First-principles data

rock-salt YP (Fm-3m) / MACE-MPA-0 (machine-learned potential) / shear modulus (Hill average) 62.25 GPa / Young's modulus (Hill average) 152.8 GPa / elastic constant C11 215.4 GPa / elastic constant C12 32.50 GPa / elastic constant C44 47.90 GPa / Poisson's ratio (Hill average) 0.228
cubic perovskite rubidium magnesium trifluoride (Pm-3m) / r2SCAN / shear modulus (Hill average) 51.03 GPa / Young's modulus (Hill average) 126.0 GPa / elastic constant C11 138.7 GPa / elastic constant C12 49.26 GPa / elastic constant C44 55.74 GPa